- α-cristobalite SiO2(101) with 4.9 Q3 silanols (single Si-OH) per nm², reaction O-AlMe2* + O3 → O-AlMe(OOOMe)* (oxidant's insertion; following O-H* + AlMe3 → O-AlMe2* + CH4; the grafted Al is bonded to one O and one OH of the surface), 1.63 nm² simulation cell: HSE06-D3(BJ)//r2SCAN+rVV10 (remark: not checked against measurements; a barrierless path may exist; a lower path may exist; one determinant describes ozone poorly; the surface has already gained unpaired spins) activation barrier (from the adsorbed state) -0.01 eV, overall barrier (largest rise from any state to a later one) 0.00 eV